Calculations on an ordered monolayer of the sulfonic acid C8H18O3S (R-SO3H → RSO3* + ½ H2, R = octyl) on bare Rh(111) (3.22 molecules per nm², 1 per cell) with BEEF-vdW on rev-vdW-DF2 geometries (remark: not checked against measurements) yield a reaction energy per molecule (from the uncoated surface and the gas, negative if favourable) of -1.23 eV and a work function of the uncoated surface of 5.37 eV.
With rev-vdW-DF2, we obtain for an ordered monolayer of the phosphonic acid C6H7O3P (R-PO(OH)2 → RPO3H* + ½ H2, R = phenyl) on unmodified tantalum (110) (packing density 3.72 molecules/nm², 2 per supercell) (remark: not checked against measurements; a ring has leant over, and binds through its carbons) a reaction energy per molecule (from the uncoated surface and the gas, negative if favourable) of -4.05 eV and a reaction energy per area (from the uncoated surface and the gas, negative if favourable) of -15.1 eV/nm².
Calculations on an ordered monolayer of the phosphonic acid C10H6F17O3P (R-PO(OH)2 → RPO3H* + ½ H2, R = 1H,1H,2H,2H-perfluorodecyl) on bare (110)-oriented NiAl surface (packing density 3.46 molecules/nm², 2 per supercell) with optB88-vdW on rev-vdW-DF2 geometries (remark: not checked against measurements) yield a reaction energy per molecule (from the uncoated surface and the gas, negative if favourable) of -3.54 eV.